DFT results

trigonal SnTe2 (space group P-3m1) | r2SCAN+rVV10 | density: 6.712 g/cm³ | mean distance to the nearest neighbour: 3.009 Å | lattice constant a: 4.251 Å | lattice constant c: 5.911 Å | mean distance from the Sn site to its 6 nearest neighbours: 3.009 Å
stishovite (SiO2) (space group P42/mnm) | DFT (r2SCAN) | density: 4.266 g/cm³ | mean distance to the nearest neighbour: 1.762 Å | lattice constant a: 4.183 Å | lattice constant c: 2.673 Å | mean distance from the Si site to its 6 nearest neighbours: 1.778 Å [experimental value: density = 4.289 g/cm³ (stishovite), a = 4.179, c = 2.665 Å (stishovite, 298 K, X-ray diffraction)]